Within r2SCAN, tetragonal La1 Pt1 Sr2 (P4/nmm, No. 129) is found to have a total DOS at the Fermi energy calculated with SOC of 0.71 per eV per atom.